At the DFT (PBEsol) level, hexagonal AlCo<sub>6</sub>P<sub>4</sub> (P-6m2, hexagonal) shows a formation energy of -0.67 eV/atom.

According to DFT-LDA, cubic TaPtCu<sub>4</sub> (F-43m, cubic) (remark: doubtful: it includes the strain energy of another functional's geometry) has a formation energy of -0.19 eV/atom.

At the DFT (r2SCAN) level, triclinic LuIn<sub>2</sub>AuO<sub>6</sub> (P-1, triclinic) shows a formation energy of -1.89 eV/atom.

At the MACE-MPA-0 (machine-learned potential) level, CaMgAu2Si (I-4m2) shows a formation energy of -0.55 eV/atom.

At the hybrid DFT (HSE06) level, Cs2AgBiBr6 (Fm-3m) shows a formation energy of -1.29 eV/atom.

According to SevenNet-l3i5 (machine-learned potential), ZnRuGa (Pmmm) has a formation energy of -0.29 eV/atom.

At the SCAN+rVV10 level, tetragonal LaHgPO (P4/nmm, tetragonal) shows a formation energy of -1.85 eV/atom.

At the DFT (PBEsol) level, tetragonal YHf<sub>2</sub>TaO<sub>8</sub> (I-4m2, tetragonal) shows a formation energy of -3.06 eV/atom.

According to WC, Li3YSb2 (P-3m1) has a formation energy of -0.86 eV/atom.

According to r2SCAN+rVV10, AuGa5Te8 (P-42m) (remark: doubtful: it includes the strain energy of another functional's geometry) has a formation energy of -0.33 eV/atom.

At the r2SCAN+rVV10 level, orthorhombic K<sub>3</sub>F<sub>2</sub>Br (Immm, orthorhombic) shows a formation energy of -2.66 eV/atom.

According to PET-OMAD-S (machine-learned potential), Ag5Sn (C2) has a formation energy of -0.03 eV/atom.